Simulation summary

| compound | symmetry | functional | relative contribution of polar optical phonons to hole scattering in the pure crystal at 600 K [%] | AMSET p-type PF_best/PF_worst at 600 K and the optimal doping for the best axis | p-type PF_max (AMSET, best axis, 600 K) [μW/(cm K²)] | electrical conductivity σ computed with AMSET for 10¹⁹ cm⁻³ hole doping at 600 K [S/cm] | AMSET carrier mobility at a p-type doping level of 10¹⁹ cm⁻³ and T = 600 K [cm²/Vs] |
|---|---|---|---|---|---|---|---|
| chalcopyrite InLiTe2 | - | AMSET without the carriers' screening of phonons (r2SCAN's bands fitted to HSE06's, with spin-orbit coupling) | 95 | 1.0 | 9.7 | 19 | 12 |
| ordered CdSe0.75S0.25 | Pmn21, no. 31 | AMSET without the carriers' screening of phonons (r2SCAN's bands fitted to HSE06's, with spin-orbit coupling) | 95 | 1.1 | 6.4 | 11 | 7 |